Calculated properties

Within DFT (r2SCAN), an In atom (bonded to 6 O; 3.80 Å from the defect) at an O vacancy with one H 2.3 Å away (charge -1; as H on metal; the missing O was bonded to 1 In and 2 Zn; the metals nearest to the vacant site are Zn at 1.5 Å, Zn at 1.6 Å, In at 1.8 Å, In at 3.0 Å and In at 3.7 Å) in amorphous oxide of In and Zn in the atomic ratio 5:1 (remark: not checked against measurements; a learned potential made the glass; it may ionize in a larger cell; metals trap two of the electrons, and in HSE06 such forms are almost never as stable as charge +1; without the cell's charged background, about 0.2 eV higher per unit of positive charge; with the core hole its sign may differ) is found to have an initial-state In 1s core-level shift (CLS) from the mean In binding energy in the defect-free film of -0.04 eV and an initial-state In 1s core-level shift (CLS) from the same atom's binding energy in the pristine structure of -0.12 eV.
An In atom (bonded to 5 O; 2.83 Å from the defect) at interstitial H (charge -1; as a hydroxyl; nearest metals Zn at 2.4 Å, Zn at 2.5 Å, Ga at 2.5 Å, In at 2.8 Å and Ga at 3.0 Å) in non-crystalline In–Ga–Zn oxide with [In]:[Ga]:[Zn] = 2:1:3 was studied in DFT (r2SCAN) (remark: not checked against measurements; a learned potential made the glass; metals trap two of the electrons, and in HSE06 such forms are almost never as stable as charge +1; includes a lasting rearrangement of the glass; without the cell's charged background, about 0.2 eV higher per unit of positive charge; with the core hole its sign may differ), where its initial-state In 1s core-level shift (CLS) from the mean In binding energy in the defect-free film equals 0.06 eV and its initial-state In 1s core-level shift (CLS) from the same atom's binding energy in the pristine structure equals 0.09 eV.
An In atom (bonded to 6 O; 3.69 Å from the defect) at an O vacancy holding two H (charge 0; as two H on metals; the missing O was bonded to 2 In and 1 Ga; nearest metals In at 1.8 Å, Ga at 2.0 Å, In at 2.9 Å, Zn at 3.1 Å and In at 3.3 Å) in non-crystalline In–Ga–Zn oxide with [In]:[Ga]:[Zn] = 3:1:1 was studied in DFT (r2SCAN) (remark: not checked against measurements; a learned potential made the glass; includes a lasting rearrangement of the glass; with the core hole its sign may differ), where its initial-state In 1s core-level shift (CLS) from the mean In binding energy in the defect-free film equals -0.45 eV and its initial-state In 1s core-level shift (CLS) from the same atom's binding energy in the pristine structure equals -0.22 eV.
Within DFT (r2SCAN), an In atom (bonded to 5 O; to 6 O without the defect; 3.56 Å from the defect) at an O vacancy holding two H (charge 0; as two H on metals; the missing O was bonded to 1 In, 2 Ga and 1 Zn; nearest metals Ga at 1.7 Å, Zn at 1.8 Å, In at 2.2 Å, Ga at 3.1 Å and In at 3.7 Å) in non-crystalline In–Ga–Zn oxide with [In]:[Ga]:[Zn] = 2:1:1 (remark: not checked against measurements; a learned potential made the glass; with the core hole its sign may differ) is found to have an initial-state In 1s core-level shift (CLS) from the mean In binding energy in the defect-free film of 0.22 eV and an initial-state In 1s core-level shift (CLS) from the same atom's binding energy in the pristine structure of 0.00 eV.
An In atom (bonded to 5 O; 3.84 Å from the defect) at interstitial H (charge -1; as a hydroxyl; nearest metals Zn at 2.7 Å, Ga at 2.7 Å, Ga at 2.9 Å, In at 2.9 Å and Ga at 3.2 Å) in non-crystalline In–Ga–Zn oxide with [In]:[Ga]:[Zn] = 1:3:2 was studied in DFT (r2SCAN) (remark: not checked against measurements; a learned potential made the glass; metals trap two of the electrons, and in HSE06 such forms are almost never as stable as charge +1; without the cell's charged background, about 0.2 eV higher per unit of positive charge; with the core hole its sign may differ), where its initial-state In 1s core-level shift (CLS) from the mean In binding energy in the defect-free film equals 0.24 eV and its initial-state In 1s core-level shift (CLS) from the same atom's binding energy in the pristine structure equals 0.01 eV.
Within DFT (r2SCAN), an In atom (bonded to 4 O and 1 H; to 6 O without the defect; 2.18 Å from the defect) at an O vacancy with one H 4.0 Å away (charge -1; as H on metal; the missing O was bonded to 4 In; the metals nearest to the vacant site are In at 1.7 Å, In at 1.9 Å, In at 2.0 Å, Zn at 3.7 Å and Ga at 3.8 Å) in amorphous In-Ga-Zn oxide (In:Ga:Zn = 4:1:1) (remark: not checked against measurements; a learned potential made the glass; metals trap two of the electrons, and in HSE06 such forms are almost never as stable as charge +1; without the cell's charged background, about 0.2 eV higher per unit of positive charge; with the core hole its sign may differ) is found to have an initial-state In 1s core-level shift (CLS) from the mean In binding energy in the defect-free film of 0.00 eV and an initial-state In 1s core-level shift (CLS) from the same atom's binding energy in the pristine structure of 0.23 eV.
Within DFT (r2SCAN), an In atom (bonded to 6 O; 3.84 Å from the defect) at an O vacancy with one H 3.1 Å away (charge -1; as H on metal; the missing O was bonded to 4 In; the metals nearest to the vacant site are In at 1.7 Å, In at 1.9 Å, In at 2.2 Å, In at 3.1 Å and In at 3.7 Å) in amorphous In-Ga-Zn oxide (In:Ga:Zn = 10:1:1) (remark: not checked against measurements; a learned potential made the glass; it may ionize in a larger cell; metals trap two of the electrons, and in HSE06 such forms are almost never as stable as charge +1; without the cell's charged background, about 0.2 eV higher per unit of positive charge; with the core hole its sign may differ) is found to have an initial-state In 1s core-level shift (CLS) from the mean In binding energy in the defect-free film of -0.05 eV and an initial-state In 1s core-level shift (CLS) from the same atom's binding energy in the pristine structure of -0.05 eV.
An In atom (bonded to 5 O; to 4 O without the defect; 3.92 Å from the defect) at interstitial H (charge -1; as H on metal; nearest metals Zn at 1.6 Å, In at 2.2 Å, Zn at 2.4 Å, In at 3.1 Å and Zn at 3.1 Å) in amorphous In-Zn oxide (In:Zn = 1:2) was studied in DFT (r2SCAN) (remark: not checked against measurements; a learned potential made the glass; usually not the lowest form at this charge; without the cell's charged background, about 0.2 eV higher per unit of positive charge; with the core hole its sign may differ), where its initial-state In 1s core-level shift (CLS) from the mean In binding energy in the defect-free film equals 0.47 eV and its initial-state In 1s core-level shift (CLS) from the same atom's binding energy in the pristine structure equals -0.33 eV.
Within DFT (r2SCAN), an In atom (bonded to 6 O; 3.96 Å from the defect) at an O vacancy (charge +2; the missing O was bonded to 2 In and 2 Ga; nearest metals Ga at 2.4 Å, In at 2.5 Å, Ga at 2.6 Å, In at 2.9 Å and In at 3.6 Å) in amorphous In-Ga-Zn oxide (In:Ga:Zn = 2:3:1) (remark: not checked against measurements; a learned potential made the glass; without the cell's charged background, about 0.2 eV higher per unit of positive charge; with the core hole its sign may differ) is found to have an initial-state In 1s core-level shift (CLS) from the mean In binding energy in the defect-free film of 0.05 eV and an initial-state In 1s core-level shift (CLS) from the same atom's binding energy in the pristine structure of 0.13 eV.
An In atom (bonded to 6 O; 3.33 Å from the defect) at an O vacancy (charge +2; the missing O was bonded to 4 In; nearest metals In at 2.1 Å, In at 2.3 Å, In at 2.5 Å, In at 2.6 Å and In at 3.3 Å) in amorphous oxide of In and Zn in the atomic ratio 2:1 was studied in DFT (r2SCAN) (remark: not checked against measurements; a learned potential made the glass; without the cell's charged background, about 0.2 eV higher per unit of positive charge; with the core hole its sign may differ), where its initial-state In 1s core-level shift (CLS) from the mean In binding energy in the defect-free film equals 0.34 eV and its initial-state In 1s core-level shift (CLS) from the same atom's binding energy in the pristine structure equals 0.12 eV.
An In atom (bonded to 6 O; 3.44 Å from the defect) at interstitial H (charge +1; as a hydroxyl; nearest metals Ga at 2.4 Å, Ga at 2.6 Å, Ga at 2.9 Å, Ga at 2.9 Å and In at 3.1 Å) in amorphous oxide of In and Ga in the atomic ratio 1:5 was studied in DFT (r2SCAN) (remark: not checked against measurements; a learned potential made the glass; includes a lasting rearrangement of the glass; without the cell's charged background, about 0.2 eV higher per unit of positive charge; with the core hole its sign may differ), where its initial-state In 1s core-level shift (CLS) from the mean In binding energy in the defect-free film equals -0.21 eV and its initial-state In 1s core-level shift (CLS) from the same atom's binding energy in the pristine structure equals -0.02 eV.
An In atom (bonded to 6 O; 3.91 Å from the defect) at an O vacancy holding one H (charge -1; as H on metal; the missing O was bonded to 3 In; nearest metals In at 1.9 Å, In at 2.0 Å, In at 2.4 Å, In at 3.0 Å and Ga at 3.5 Å) in non-crystalline In–Ga–Zn oxide with [In]:[Ga]:[Zn] = 3:2:1 was studied in DFT (r2SCAN) (remark: not checked against measurements; a learned potential made the glass; metals trap two of the electrons, and in HSE06 such forms are almost never as stable as charge +1; without the cell's charged background, about 0.2 eV higher per unit of positive charge; with the core hole its sign may differ), where its initial-state In 1s core-level shift (CLS) from the mean In binding energy in the defect-free film equals -0.59 eV and its initial-state In 1s core-level shift (CLS) from the same atom's binding energy in the pristine structure equals 0.09 eV.